## MgLaCu₂Al (I4̄m2)
HSEsol results
remark: without LO-TO splitting
highest phonon wavenumber at q = 0 (without LO–TO splitting): 292 cm⁻¹

## CrIr₅ (Cmmm), on the lattice of CrCu5
r2SCAN results
remark: without LO-TO splitting
highest phonon wavenumber at q = 0 (without LO–TO splitting): 321 cm⁻¹

## LaTlO₃ (P6₃/mmc)
SevenNet-0 (machine-learned potential) results
remark: without LO-TO splitting
highest phonon wavenumber at q = 0 (without LO–TO splitting): 500 cm⁻¹

## TiRuCu4 (F-43m)
PBEsol results
remark: without LO-TO splitting
highest phonon wavenumber at q = 0 (without LO–TO splitting): 405 cm⁻¹

## Fe₃CoNi₂Ge₂ (Fmmm)
PBEsol results
remark: without LO-TO splitting
highest phonon wavenumber at q = 0 (without LO–TO splitting): 310 cm⁻¹

## Sr₂CaAg₃ (P4/mmm)
PBEsol results
remark: without LO-TO splitting
highest phonon wavenumber at q = 0 (without LO–TO splitting): 167 cm⁻¹

## Ga₆P₂AsSb₃ (P3m1), +3.6% uniaxial strain along [0001], other dimensions held
GAM results
remark: without LO-TO splitting
highest phonon wavenumber at q = 0 (without LO–TO splitting): 317 cm⁻¹

## Cs₂SnClBr₅ (I4mm), on the lattice of Cs2GeClBr5
r2SCAN results
remark: without LO-TO splitting
highest phonon wavenumber at q = 0 (without LO–TO splitting): 273 cm⁻¹

## Ga4TeS3 (P3m1), -1.5% biaxial strain in the (0001) plane
vdW-DF2 results
remark: without LO-TO splitting
highest phonon wavenumber at q = 0 (without LO–TO splitting): 308 cm⁻¹

## CuNCO (Cmcm)
rVV10 results
remark: without LO-TO splitting
highest phonon wavenumber at q = 0 (without LO–TO splitting): 2109 cm⁻¹

## ZrAlZn (I4mm)
r2SCAN results
remark: without LO-TO splitting
highest phonon wavenumber at q = 0 (without LO–TO splitting): 273 cm⁻¹

## YPd (Cmcm), +2.4% uniaxial strain along [010]
PBEsol results
remark: without LO-TO splitting
highest phonon wavenumber at q = 0 (without LO–TO splitting): 162 cm⁻¹

## HfTi2Pt4Bi4 (I-42m)
r2SCAN results
remark: without LO-TO splitting
highest phonon wavenumber at q = 0 (without LO–TO splitting): 229 cm⁻¹

## silver dicyanamide (AgC₂N₃) (Cmcm)
rVV10 results
remark: doubtful: it relaxed to a cell whose proportions differ from the given one's by over 8%; without LO-TO splitting
highest phonon wavenumber at q = 0 (without LO–TO splitting): 2323 cm⁻¹

## La₂PdZnAs₂O₂ (P4̄m2), +0.8% biaxial strain in the (110) plane
r2SCAN results
remark: without LO-TO splitting
highest phonon wavenumber at q = 0 (without LO–TO splitting): 426 cm⁻¹

## CaScCu2Sn2 (P-3m1)
PBEsol results
remark: without LO-TO splitting
highest phonon wavenumber at q = 0 (without LO–TO splitting): 229 cm⁻¹

## In₂GaSb₃ (Imm2)
PBEsol results
remark: without LO-TO splitting
highest phonon wavenumber at q = 0 (without LO–TO splitting): 204 cm⁻¹

## VCo (Pm3̄m)
r2SCAN results
remark: without LO-TO splitting
highest phonon wavenumber at q = 0 (without LO–TO splitting): 236 cm⁻¹

## GaAlS₂Se (Cm), -0.5% biaxial strain in the (100) plane
r2SCAN results
remark: without LO-TO splitting
highest phonon wavenumber at q = 0 (without LO–TO splitting): 499 cm⁻¹

## BaZnO2 (P3121), -1% uniaxial strain along [1-100]
r2SCAN results
remark: without LO-TO splitting
highest phonon wavenumber at q = 0 (without LO–TO splitting): 634 cm⁻¹

## CaAgSI (R-3m)
rVV10 results
remark: without LO-TO splitting
highest phonon wavenumber at q = 0 (without LO–TO splitting): 268 cm⁻¹

## Sr2Au2NiO2Se2 (I4/mmm), on the lattice of Sr2Ag2NiO2Se2
PBEsol results
remark: without LO-TO splitting
highest phonon wavenumber at q = 0 (without LO–TO splitting): 424 cm⁻¹

## L12 CrPt3 (Pm-3m), -1.5% biaxial strain in the (001) plane
PBEsol results
remark: without LO-TO splitting
highest phonon wavenumber at q = 0 (without LO–TO splitting): 218 cm⁻¹

## Cu₄SnBi (F4̄3m)
r2SCAN results
remark: without LO-TO splitting
highest phonon wavenumber at q = 0 (without LO–TO splitting): 229 cm⁻¹